| Crystal | System | Method | Remark | Net s spin on the atom (in its PAW sphere) [electrons] | Net p spin on the atom (in its PAW sphere) [electrons] |
|---|---|---|---|---|---|
| amorphous InGaZnO4 | O atom (neighbours Zn at 1.90 Å (which has 3 O), In at 2.08 Å (5 O), In at 2.12 Å (6 O); 2.55 Å from the defect) at interstitial H (charge 0; as H on metal; nearest metals Zn at 1.7 Å, Zn at 2.0 Å, Ga at 2.7 Å, Zn at 2.9 Å and In at 3.2 Å) | LAK on r2SCAN geometries | a learned potential made the glass; this form is never the stable one in HSE06 | 0.003 | 0.102 |